Calculated properties

crystal, case, method, remark, result
O-vacancy–Cl complex near the SiO2/Si0.75Ge0.25(001) interface (Si0.75Ge0.25 strained to Si), 0.3 Å into the Si0.75Ge0.25 from interface 1, r²SCAN, one site in one model; one charge is only metastable; the same calculation in HSE06 missed its lab check, "ε(+1/0) − E_VBM, Si0.75Ge0.25 0.61 eV"
a Si vacancy near the interface of pseudomorphic Si on Si0.75Ge0.25(001), "2.1 Å into the Si0.75Ge0.25 from interface 1, at a site bonded to 4 Si", TASK, one site in one model; a nearby site is lower; a lower state of another sort isn't counted; the same calculation in HSE06 missed its lab check, "ε(0/-1) − E_VBM, Si0.75Ge0.25 0.40 eV; ε(-1/-2) − E_VBM, Si0.75Ge0.25 0.44 eV"
near-interface hydrogen interstitial in HfO2/SiO2/strained Si0.75Ge0.25(001) (lattice-matched in plane to Si), "0.6 Å into the amorphous SiO2 from interface 4, the lower (001) face of Si0.75Ge0.25 against SiO2, bonded to 2 Si at charge +1, bonded to 1 Si at charge -1", r²SCAN, one site in one model; its depth differs with its charge; the same calculation in HSE06 missed its lab check, "ε(+1/0) − E_VBM, Si0.75Ge0.25 0.05 eV"